unmodified RuAl (110) surface, ordered monolayer of the carboxylic acid C12H24O3 (R-COOH → RCOO* + ½ H2, R = 11-hydroxyundecyl), 5.32 molecules per nm², 2 per cell
functional: optB88-vdW on rev-vdW-DF2 geometries
remark: not checked against measurements; r2SCAN+rVV10's magnetism here may be an artefact
reaction energy per molecule relative to the uncoated surface and gas-phase molecules (negative = favorable): -2.98 eV

bare tetragonal SrTiO3(001), SrO-ended, ordered monolayer of the phosphonic acid C10H6F17O3P (R-PO(OH)2 → RPO3H* + H*, R = 1H,1H,2H,2H-perfluorodecyl, H* on a surface anion), 3.3 molecules per nm², 1 per cell
functional: rev-vdW-DF2
remark: not checked against measurements; protons moved, so the layer isn't quite the equation's product; includes a rearrangement of the surface
reaction energy per molecule relative to the uncoated surface and gas-phase molecules (negative = favorable): -3.65 eV
areal reaction energy ΔE/A (uncoated surface and gas as reference, ΔE < 0 favorable): -12.0 eV/nm²

(111) face of bare platinum, ordered monolayer of the alkyne C10H18 (R-C≡CH → RCC* + ½ H2, R = octyl), 4.28 molecules per nm², 2 per cell
functional: optB88-vdW on rev-vdW-DF2 geometries
remark: not checked against measurements
reaction energy per molecule relative to the uncoated surface and gas-phase molecules (negative = favorable): -1.86 eV

(0001) face of bare rhenium, ordered monolayer of the thiol C12H26S (R-SH → RS* + ½ H2, R = dodecyl), 5.08 molecules per nm², 1 per cell
functional: rev-vdW-DF2
remark: not checked against measurements
reaction energy per molecule relative to the uncoated surface and gas-phase molecules (negative = favorable): -2.83 eV
areal reaction energy ΔE/A (uncoated surface and gas as reference, ΔE < 0 favorable): -14.4 eV/nm²
work function of the bare surface: 5.29 eV